Simulation summary

[DFT-PBE] ZrTi3O8 (Pm), neutral Ti interstitial, 24-atom cell, from the pure elements (remark: doubtful: it includes the strain energy of another functional's geometry): defect formation energy = 0.67 eV
[MACE-MPA-0+D3(BJ) (machine-learned potential)] Ti2SO (#44), Va_{O}⁰, supercell size: 32 atoms, reference: pure elements: defect formation energy = 5.07 eV
[MACE-MPA-0 (machine-learned potential)] ScGaS3, Va_{Sc}⁰ in a sheet, supercell size: 35 atoms, reference: pure elements: defect formation energy = 8.52 eV
[DFT-r2SCAN] FeB-type titanium monosilicide, Va_{Si}⁰, 32-site supercell, μ_Ti at the Ti-rich limit: defect formation energy = 1.27 eV
[DFT-PBE] Na3AgS2 (#72), S_{Ag}⁰, supercell size: 24 atoms, reference: pure elements (remark: doubtful: it includes the strain energy of another functional's geometry): defect formation energy = 1.34 eV
[SCAN] tetragonal perovskite barium titanate, Ti_{Ba}⁰, supercell size: 40 atoms, reference: pure elements (remark: doubtful: it includes the strain energy of another functional's geometry): defect formation energy = 2.58 eV
[DFT-PBE] WC-type niobium nitride, N_{i}⁰, 54-site supercell, μ_Nb at the Nb-rich limit: defect formation energy = 6.34 eV
[DFT-PBEsol] NbW4 (I4/mmm), neutral Nb-on-W antisite (next to 4 Nb and 4 W), 25-atom cell, W-rich: defect formation energy = 0.20 eV
[SevenNet-l3i5 (machine-learned potential)] ZnMgSeTe (#156), Te_{i}⁰, supercell size: 36 atoms, reference: pure elements: defect formation energy = 0.97 eV
[DFT-r2SCAN] manganese diboride (#191), Va_{B}⁰, 24-site supercell, μ_B at the B-rich limit (remark: doubtful: it includes the strain energy of another functional's geometry): defect formation energy = 0.78 eV
[DFT (LDA)] SiCO4 (C2221), neutral O interstitial, 24-atom cell, from the pure elements (remark: doubtful: it includes the strain energy of another functional's geometry): defect formation energy = 1.18 eV
[PBEsol+D3] InAlO3 (#155), O_{i}⁰, supercell size: 40 atoms, reference: pure elements (remark: doubtful: it includes the strain energy of another functional's geometry): defect formation energy = 1.27 eV
[SevenNet-0 (machine-learned potential)] L10 TiGa, Ti_{Ga}⁰, 32-site supercell, μ_Ga at the Ga-rich limit: defect formation energy = 2.06 eV
[r²SCAN+rVV10] TaNbCo6 (#123), Nb_{Ta}⁰, supercell size: 32 atoms, reference: pure elements (remark: doubtful: it includes the strain energy of another functional's geometry): defect formation energy = 0.41 eV
[vdW-DF-C09] LiCu2P2 (#139), Cu_{Li}⁰, supercell size: 25 atoms, reference: pure elements (remark: doubtful: it includes the strain energy of another functional's geometry): defect formation energy = 2.32 eV
[DFT-PBE] tantalum diarsenide (#12), Va_{As}⁰ (5-fold site), 36-site supercell, μ_As at the As-rich limit (remark: doubtful: it includes the strain energy of another functional's geometry): defect formation energy = 2.94 eV
[PET-OMat-S+D3(BJ) (machine-learned potential)] MgCd4Se5 (#8), Va_{Se}⁰ (site 3 of 5), supercell size: 30 atoms, reference: pure elements: defect formation energy = 2.64 eV
[MACE-MPA-0 (machine-learned potential)] Ga4P3As (Amm2), neutral Ga-on-P antisite (site 1 of 2), 32-atom cell, from the pure elements: defect formation energy = 1.53 eV
[PET-MAD-S 1.6 (machine-learned potential)] SiGe (Imm2), neutral Ge vacancy, under -1% of biaxial strain in the (001) plane ({100} on the underlying tetragonal axes), 32-atom cell, Si-rich: defect formation energy = 3.56 eV
[SevenNet-0 (machine-learned potential)] lanthanum yttrium oxide (#156), Li_{i}⁰, supercell size: 30 atoms, reference: pure elements: defect formation energy = 0.63 eV
[PET-OMat-S (machine-learned potential)] iron (#139), Fe_{i}⁰, supercell size: 32 atoms, reference: pure elements (remark: doubtful): defect formation energy = 4.39 eV
[MACE-MPA-0 (machine-learned potential)] Bi2In2As3Br3, Va_{Br}⁰ (site 3 of 3) in a sheet, supercell size: 20 atoms, reference: pure elements (remark: doubtful: it includes the strain energy of another functional's geometry): defect formation energy = 1.06 eV
[DFT (LDA)] Sn2Si4C5Ge (#6), Li_{i}⁰, supercell size: 24 atoms, reference: pure elements (remark: doubtful: it includes the strain energy of another functional's geometry): defect formation energy = -0.34 eV
[PET-OMat-S (machine-learned potential)] wurtzite tin carbide, Va_{C}⁰, 36-site supercell, μ_Sn at the Sn-rich limit: defect formation energy = 1.95 eV